Simulation summary

Q: What does WC give for NiAl2 (No. 71) ([010], [001] shear strain component = +2.4%)?
A: The calculated E_g is 0.00 eV.

Q: What does PET-OMAD-S (machine-learned potential) give for ordered Ge0.75Si0.25 (No. 156) (uniaxially strained by +1.2% along [11-20])?
A: The mean atomic volume is 22.1 Å^3/atom.

Task: estimate the DFT-r2SCAN result for HgFeBO4 (No. 37).
Answer: net magnetization 0.00 μB/atom

Task: estimate the DFT-PBEsol result for ordered Ga0.5Al0.5Sb (No. 115).
Answer: calculated density 4.876 g/cm^3, ⟨d_NN⟩ 2.657 Å, a-axis lattice constant 4.345 Å, length of lattice vector c 6.138 Å and mean distance d_avg of the 4 nearest atoms from the Sb site 2.660 Å

Task: estimate the DFT-PBEsol result for CdAs2 (I4122) (+3% biaxial strain in the (001) plane).
Answer: strain component in the direction normal to (001) -2.310 %

Q: What does DFT-PBEsol give for Mg2MnSe3 (No. 12) (-1% equibiaxial strain in (100))?
A: The m_h* (harmonic average over directions) is 0.495 mₑ, the largest local magnetic moment (spin contribution) is 4.192 μB, the elastic strain energy is 1.752 meV/atom and the avg. in-plane stress (+ = tension) is -1.402 GPa.

Q: What does PET-MAD-S 1.6 (machine-learned potential) give for Ge7C (P3m1)?
A: The single-crystal elastic constant C44 is 41.26 GPa.

Q: What does MACE-MPA-0 (machine-learned potential) give for ordered Cd0.5Mg0.25Zn0.25Se (No. 17)?
A: The formation energy per atom is -0.81 eV/atom.

Task: estimate the PW91 result for Ti3Ir3GeSi2 (No. 174).
Answer: formation energy per atom -0.88 eV/atom

Q: What does DFT-PBE give for CoCu (No. 156) (-1% equibiaxial strain in (0001))?
A: The net magnetization is 0.80 μB/atom.

Task: estimate the rigid-ion Morse (force field) result for ordered Sn0.5Ge0.5TiO4 (No. 143) (under 3 GPa pressure) (remark: doubtful: it relaxed to a cell whose proportions differ from the given one's by over 8%).
Answer: mean atomic volume 21.7 Å^3/atom

Task: estimate the DFT-PBE result for ScTa3Fe8 (No. 156) (FM ordering).
Answer: DOS spin polarization near E_F -9.23 %